Simulation summary

Compound & Space group & Case & Functional & Remark & Result \\
\hline
trigonal C2SiTi & P3m1, no. 156 & - & HSEsol & - & computed E_gap 1.4 eV \\
trigonal copper nickel aluminum fluoride (CuNiAlF6) & P321, no. 150 & - & PBE+U & - & E_form -2.7 eV atom⁻¹ \\
SSe2TeZr2 & - & free-standing 2D crystal, biaxial strain ε∥ = -1% & r2SCAN & doubtful & near-Fermi-level density of states (DOS, window half-width ≈ 0.2 eV) 0.107 states/eV per atom \\
rhombohedral lithium chromium nickel oxide (Li4Cr3NiO8) & R-3m, no. 166 & - & PET-OMat-S (machine-learned potential) & not the ground state & lowest optical-branch frequency at the BZ center (negative for an imaginary mode) 156.9 cm-1 \\
tetragonal molybdenum niobium nitride (MoNbN2) & P4/mmm, no. 123 & - & PBEsol & without LO-TO splitting & top zone-centre optical mode 449 cm-1 \\
orthorhombic WMo intermetallic & Cmmm, no. 65 & under biaxial strain of -3.6% in the (001) plane, other dimensions fixed & WC & - & computed E_gap 0.0 eV \\
Cu2CdSnO4 & P-3m1 & -0.75% biaxial strain in the (0001) plane & HSE06 & - & largest local magnetic moment (spin contribution) 0.214 Bohr magnetons \\
TiBr2 & - & sheet, +1.2% uniaxial strain along a shortest lattice vector & PBEsol & - & E_strain 1.010 meV per atom; uniaxial membrane stress (negative in compression) 0.877 N/m \\